First-principles data

K2S2O5 (#11), (001)-plane biaxial strain: -2.25% / HSE06 / distance from K to its farthest first-shell neighbor 3.145 Å / perpendicular strain ε_⊥ along the (001) normal 4.039 %
K3H2F (#71), external pressure of 3 GPa / r2SCAN / distance from K to its farthest first-shell neighbor 2.694 Å / ΔV/V -11.21 %
K4H2ClBr (#10), (001)-plane biaxial strain: -1.5% / HSE06 / distance from K to its farthest first-shell neighbor 3.205 Å / perpendicular strain ε_⊥ along the (001) normal 1.039 %